cleavage of the Ge-H bond of GeH(SiH3)2-H (a cluster model of SiGe) by OH⁻ with N(CH3)4⁺ in aqueous solution, 3 further explicit waters, etchant at 1 mol/L, its parts already together, direct path with no adduct; ωB97M-V/C-PCM//B3LYP-D4 (remark: this method missed its lab check); Gibbs free energy of association of the separated reactants into the reactant complex at 25 °C 38.1 kJ/mol; Gibbs energy with respect to the infinitely separated reactants of the intermediate with the bond cleaved and a new group attached to the centre at 25 °C 105.1 kJ/mol; ΔG of TS2 vs. separated reactants (H transfer, 25 °C) 103.6 kJ/mol; Gibbs free energy of the product complex relative to the separated reactants at 25 °C 16.2 kJ/mol
aqueous cleavage of the Si-O bond of Si(C(CH3)3)(CH3)2-OSiH3 (a cluster model of a silylated oxide or low-k film) by water, 3 further explicit waters, in pure water, direct path with no adduct; ωB97M-V/C-PCM//B3LYP-D4 (remark: this method missed its lab check); Gibbs free energy of association of the separated reactants into the reactant complex at 25 °C 26.1 kJ/mol; Gibbs free energy of the transition state (Si–O formation, Si–O cleavage and 4 H transfers) relative to the separated reactants at 25 °C 172.8 kJ/mol; Gibbs free energy of the product complex relative to the separated reactants at 25 °C 30.8 kJ/mol
aqueous cleavage of the Si-H bond of Si(OH)-H on an edge of a ten-atom cage cut from silicon and capped with H, as on a (100) face (a cluster model of silicon) by acid hydrolysis with H3O⁺, 3 further explicit waters, etchant at 1 mol/L, direct path with no adduct; LC-ωPBE-D3(BJ)/SMD//B3LYP-D4 (remark: this method missed its lab check; probably too high, as the hydronium must stay beside the bond); Gibbs free energy of association of the separated reactants into the reactant complex at 25 °C 27.4 kJ/mol; ΔG(separated reactants → TS) at 25 °C for Si–H rupture accompanied by Si–O formation and H transfer 115.4 kJ/mol; Gibbs free energy of the product complex relative to the separated reactants at 25 °C -35.9 kJ/mol
hydrated F⁻ cleaving the Si-Si bond of SiH3-SiH3, a cluster model of silicon, 1 further explicit water, etchant at 1 mol/L, associative path; PBE0-D3(BJ)/SMD//B3LYP-D4 (remark: this method missed its lab check; with so few waters the separated reactants lie too high, so the etchant seems too reactive); Gibbs free energy of association of the separated reactants into the reactant complex at 25 °C 25.7 kJ/mol; relative Gibbs energy of intermediate 1 (adduct, 25 °C, separated reactants = 0) 19.3 kJ/mol; ΔG of the second intermediate vs. separated reactants (bond broken, new group bound to the center, 25 °C) 48.0 kJ/mol; ΔG(INT3) vs. separated reactants (bond broken, new group on the center, 25 °C) 47.5 kJ/mol; fourth transition-state free energy with respect to infinitely separated reactants (hydrogen transfer, 25 °C) 48.2 kJ/mol; Gibbs free energy of the product complex relative to the separated reactants at 25 °C -45.5 kJ/mol
the aqueous cleavage of the Ge-Si bond of GeH(SiH3)(OH)-SiH3 (a cluster model of SiGe) by F⁻ with NH4⁺, 3 further explicit waters, etchant at 1 mol/L, its parts already together, direct path with no adduct; PBE0-D3(BJ)/SMD//B3LYP-D4 (remark: this method missed its lab check); Gibbs free energy of association of the separated reactants into the reactant complex at 25 °C 21.3 kJ/mol; Gibbs energy with respect to the infinitely separated reactants of the intermediate with the bond cleaved and a new group attached to the centre at 25 °C 132.1 kJ/mol; ΔG of TS2 vs. separated reactants (H transfer, 25 °C) 131.1 kJ/mol; Gibbs free energy of the product complex relative to the separated reactants at 25 °C 35.9 kJ/mol
NH3-promoted hydrolytic Ge-H bond rupture in the GeH2(SiH3)-H cluster of SiGe in water, 3 further explicit waters, etchant at 1 mol/L, direct path with no adduct; LC-ωPBE-D3(BJ)/SMD//B3LYP-D4 (remark: this method missed its lab check); Gibbs free energy of association of the separated reactants into the reactant complex at 25 °C 29.3 kJ/mol; Gibbs energy of the activated complex minus that of the isolated reactants at 25 °C (Ge–O formation and Ge–H rupture with 2-fold hydrogen transfer) 145.2 kJ/mol; Gibbs free energy of the product complex relative to the separated reactants at 25 °C 29.5 kJ/mol
reaction of HF with Si(OH)3–OSi(OH)3 (model compound for SiO2) that cleaves the Si–O linkage in aqueous solution, 1 further explicit water, etchant at 1 mol/L, associative path; LC-ωPBE-D3(BJ)/SMD//B3LYP-D4 (remark: this method missed its lab check); Gibbs free energy of association of the separated reactants into the reactant complex at 25 °C 22.2 kJ/mol; G_rel of the Si–F bond-forming, H-transfer transition state TS1 (25 °C, zero at separated reactants) 70.1 kJ/mol; relative Gibbs energy of intermediate 1 (adduct, 25 °C, separated reactants = 0) 38.7 kJ/mol; ΔG of TS2 vs. separated reactants (H transfer, 25 °C) 39.5 kJ/mol; ΔG(separated reactants → adduct Int2) at 25 °C 26.5 kJ/mol; relative free energy of TS3 (2 H transfers, 25 °C, isolated reactants = 0) 62.0 kJ/mol
the aqueous cleavage of the Si-N bond of SiF3-N(SiH3)2 (a cluster model of silicon nitride) by acid hydrolysis with H3O⁺, 2 further explicit waters, etchant at 1 mol/L, associative path; LC-ωPBE-D3(BJ)/SMD//B3LYP-D4 (remark: this method missed its lab check); Gibbs free energy of association of the separated reactants into the reactant complex at 25 °C 36.2 kJ/mol; Gibbs free energy of the first transition state (Si-O bond formation) relative to the separated reactants at 25 °C 66.1 kJ/mol; relative Gibbs energy of intermediate 1 (adduct, 25 °C, separated reactants = 0) 61.6 kJ/mol; ΔG of TS2 vs. separated reactants (H transfer, 25 °C) 70.6 kJ/mol; ΔG(separated reactants → adduct Int2) at 25 °C 35.1 kJ/mol; Gibbs free energy of the third intermediate (adduct) relative to the separated reactants at 25 °C 30.0 kJ/mol
aqueous-phase scission of the germanium–silicon bond in Ge(SiH3)(OH)F-SiH3 (a molecular model for SiGe) by the F⁻ ion, 3 further explicit waters, etchant at 1 mol/L, associative path; ωB97M-V/C-PCM//B3LYP-D4 (remark: this method missed its lab check); Gibbs free energy of association of the separated reactants into the reactant complex at 25 °C 24.3 kJ/mol; relative Gibbs energy of intermediate 1 (adduct, 25 °C, separated reactants = 0) 9.5 kJ/mol; second-transition-state Gibbs free energy relative to the reactant asymptote, Ge-O forms and Ge-Si breaks, 25 °C 121.0 kJ/mol; ΔG of the second intermediate vs. separated reactants (bond broken, new group bound to the center, 25 °C) 109.5 kJ/mol; Gibbs free energy of TS3 (H transfer) relative to the separated reactants at 25 °C 110.1 kJ/mol; Gibbs free energy of the product complex relative to the separated reactants at 25 °C -28.4 kJ/mol
NH3-aided aqueous reaction of water with the SiO2 model cluster Si(OH)F2-OSi(OH)3 that breaks the Si–O bond, 3 further explicit waters, etchant at 1 mol/L, associative path; PBE0-D3(BJ)/SMD//B3LYP-D4 (remark: this method missed its lab check); Gibbs free energy of association of the separated reactants into the reactant complex at 25 °C -24.6 kJ/mol; G_rel of the Si–O bond-forming, H-transfer transition state TS1 (25 °C, zero at separated reactants) 7.8 kJ/mol; ΔG(separated reactants → intermediate adduct) at 25 °C -31.3 kJ/mol; free energy of the second transition state (Si–O bond breaking) relative to the isolated reactants at 25 °C 21.6 kJ/mol; Gibbs free energy of the product complex relative to the separated reactants at 25 °C -13.0 kJ/mol
reaction in which H2O2 in water oxidizes the silicon–germanium bond of the SiGe model cluster Si(OH)3-Ge(GeH3)3, 3 further explicit waters, etchant at 1 mol/L, multistep oxidation; r2SCAN-D4/SMD//B3LYP-D4 (remark: this method missed its lab check); Gibbs free energy of association of the separated reactants into the reactant complex at 25 °C 6.6 kJ/mol; ΔG(separated reactants → intermediate adduct) at 25 °C 56.2 kJ/mol; ΔG‡ of TS2 measured from the separated reactants at 25 °C (Ge–O formation with Si–Ge and O–O scission and H transfer) 48.5 kJ/mol; Gibbs free energy of the product complex relative to the separated reactants at 25 °C -443.0 kJ/mol
neutral hydrolysis of the Si-O bond in the silicon oxynitride cluster model Si(OH)3-OSi(NH2)3 in water, 3 further explicit waters, in pure water, associative path; ωB97M-V/C-PCM//B3LYP-D4 (remark: this method missed its lab check); Gibbs free energy of association of the separated reactants into the reactant complex at 25 °C 2.7 kJ/mol; relative Gibbs energy of intermediate 1 (adduct, 25 °C, separated reactants = 0) 60.7 kJ/mol; Gibbs free energy of TS2 (2 H transfers) relative to the separated reactants at 25 °C 83.5 kJ/mol; ΔG(separated reactants → adduct Int2) at 25 °C 39.2 kJ/mol; Gibbs free energy of TS3 (Si-O bond cleavage) relative to the separated reactants at 25 °C 63.0 kJ/mol; Gibbs free energy of the product complex relative to the separated reactants at 25 °C 18.0 kJ/mol
aqueous reaction of water with the SiO2 model cluster Si(OH)2F-OSiH3 that breaks the Si–O bond, 6 further explicit waters, in pure water, associative path; LC-ωPBE-D3(BJ)/SMD//B3LYP-D4 (remark: this method missed its lab check); Gibbs free energy of association of the separated reactants into the reactant complex at 25 °C 11.7 kJ/mol; Gibbs free energy of the first transition state (Si-O bond formation) relative to the separated reactants at 25 °C 39.6 kJ/mol; relative Gibbs energy of intermediate 1 (adduct, 25 °C, separated reactants = 0) 30.5 kJ/mol; ΔG(separated reactants → adduct Int2) at 25 °C 45.9 kJ/mol; Gibbs free energy of the third intermediate (adduct) relative to the separated reactants at 25 °C 46.9 kJ/mol; Gibbs free energy of the product complex relative to the separated reactants at 25 °C 23.1 kJ/mol
aqueous wet-etch step in which HF breaks the Si-Br bond of Si(SiH3)3-Br (a cluster model for silicon previously etched with a halogen), 4 further explicit waters, etchant at 1 mol/L, associative path; PBE0-D3(BJ)/SMD//B3LYP-D4 (remark: this method missed its lab check); Gibbs free energy of association of the separated reactants into the reactant complex at 25 °C 35.1 kJ/mol; ΔG(separated reactants → intermediate adduct) at 25 °C 4.0 kJ/mol; Gibbs free energy of the product complex relative to the separated reactants at 25 °C -15.1 kJ/mol
breaking of the W-O bond in a cluster model of WO3, WO2(OH)-OWO2OH, on reaction with HF2⁻ in the aqueous phase, 6 further explicit waters, etchant at 1 mol/L, a path on which the metal first binds the new group; LC-ωPBE-D3(BJ)/SMD//B3LYP-D4 (remark: this method missed its lab check; includes the metal's uptake of water; the metal may hold too few waters; forms with a further bridge, which can be much lower, were left out); Gibbs free energy of association of the separated reactants into the reactant complex at 25 °C -78.8 kJ/mol; G_rel of the W–F bond-forming, H-transfer transition state TS1 (25 °C, zero at separated reactants) -58.6 kJ/mol; relative free energy ΔG of IM1 at 25 °C (bond still intact, new ligand other than water at the metal centre, separated reactants taken as zero) -93.5 kJ/mol; Gibbs free energy of TS2 (W–F bond formation with H transfer) relative to the separated reactants at 25 °C -69.7 kJ/mol; Gibbs free energy of the second intermediate (bond intact, new non-water ligand on the metal) relative to the separated reactants at 25 °C -110.6 kJ/mol; Gibbs free energy of TS3 (W-O bond cleavage) relative to the separated reactants at 25 °C -57.5 kJ/mol
aqueous reaction Si(OH)3-OH + H3PO4 (Si-O bond cleavage), 1 further explicit water, etchant at 1 mol/L, associative path; ωB97M-V/C-PCM//B3LYP-D4 (remark: this method missed its lab check); Gibbs free energy of association of the separated reactants into the reactant complex at 25 °C 4.0 kJ/mol; relative Gibbs energy of intermediate 1 (adduct, 25 °C, separated reactants = 0) 54.6 kJ/mol; ΔG of TS2 vs. separated reactants (H transfer, 25 °C) 55.6 kJ/mol; ΔG(separated reactants → adduct Int2) at 25 °C 30.2 kJ/mol; Gibbs free energy of TS3 (Si-O bond cleavage) relative to the separated reactants at 25 °C 32.2 kJ/mol; Gibbs free energy of the product complex relative to the separated reactants at 25 °C 11.1 kJ/mol